Computed values

According to r²SCAN, HfWTi2C4 in #12 (+5.4% shear deformation between [100] and [010]) has a near-Fermi-level density of states (DOS, window half-width ≈ 0.2 eV) of 0.289 states/eV per atom, a strain energy per atom of 22.49 meV atom⁻¹ and a shear stress of 12.51 GPa.
At the GGA-PBEsol level, CuAlO2 in #156 (remark: doubtful) shows a near-Fermi-level density of states (DOS, window half-width ≈ 0.2 eV) of 0.237 states/eV per atom.
At the LDA level, Cd2SeTe in R-3m shows a near-Fermi-level density of states (DOS, window half-width ≈ 0.2 eV) of 0.329 states/eV per atom and an average band velocity magnitude at E_F of 5.011 10⁵ m/s.
At the r²SCAN level, WAg in #65 shows a near-Fermi-level density of states (DOS, window half-width ≈ 0.2 eV) of 0.662 states/eV per atom and an average band velocity magnitude at E_F of 5.982 10⁵ m/s.